Simulation summary

ordered Sc0.25Ga0.75N (Pm-3m, cubic) | GFN1-xTB (tight binding) | volume 10 A^3/atom
ordered MoS0.25Se1.75 (Cm, monoclinic), +2.4% (100) biaxial strain, out-of-plane dimension fixed | PBE+D3(BJ) | mh* (harmonic average over directions) 0.799 mₑ | E_strain 14.92 meV per atom | avg. in-plane stress (+ = tension) 5.064 GPa
C2 Si1 Ti1 (P63mc, hexagonal) | PBE (remark: doubtful) | static dielectric constant 19
ordered WS0.5Se1.5 (P2/m, monoclinic), +1% (001) biaxial strain | PBE+D3(BJ) | longest center-to-vertex distance in the S coordination polyhedron 2.419 Å | strain perpendicular to the (001) plane -0.373 %
C5 Ge4 Si5 (Cm, monoclinic), ε = -3.6% along [100], all other strain components zero | r2SCAN | mean distance to the closest neighbouring atom 1.899 Å | shortest Si nearest-neighbour distance 1.907 Å | longest center-to-vertex distance in the Si coordination polyhedron 2.291 Å
B1 Fe2 W4 (Fd-3m, cubic) | PBE | lattice constant a 11.44 Å
Fe3 Mn1 (P4/mmm, tetragonal), +3% (100) biaxial strain | MEAM (force field) | E_strain 13.76 meV per atom | avg. in-plane stress (+ = tension) 6.120 GPa
ordered MnZr0.5Ti0.5O3 (R3, rhombohedral) | PBE+U (remark: doubtful) | effective mass of electrons 2.65 mₑ
WCu5 (P6322) | LDA (remark: doubtful: the average over energy may be far from the value at the Fermi level itself, and can even change the other way) | density of states N(E) averaged over approximately EF ± 0.4 eV 0.666 states/eV per atom
S8 Sn3 Zr1 (R-3m, rhombohedral), -0.75% (0001) biaxial strain | PBE | strain perpendicular to the (0001) plane 0.340 %
ordered HfS1.5Se0.5 (P3m1, trigonal) | MACE-MPA-0+D3(BJ) (machine-learned potential) | volume 22 A^3/atom
Hf2 K1 O6 Sc1 (Amm2, orthorhombic) | AM05 | mh* (harmonic average over directions) 1.753 mₑ
As1 Cl1 Ga1 Li1 (I212121, orthorhombic), -1% (010) biaxial strain | PBE | volume 23 A^3/atom
Al2 Ir1 Pt1 (P4/mmm, tetragonal) | PBE | volumetric mass density 12.84 g/cm³ | mean distance to the closest neighbouring atom 2.638 Å | lattice constant a 2.900 Å | c-axis lattice parameter 6.789 Å | average nearest-neighbor distance at the 8-coordinate Pt site 2.711 Å
Al1 B4 N1 Sb4 (R3m, rhombohedral) | SevenNet-0 (machine-learned potential) | heat of formation 0.2 eV per atom
S1 Se5 Ti3, two-dimensional crystal | PBE | mean distance to the closest neighbouring atom 2.521 Å | z_max − z_min of the atomic positions 3.347 Å | lattice constant a 3.472 Å | cell parameter along the b axis 18.00 Å | average nearest-neighbor distance at the 6-coordinate Ti site 2.564 Å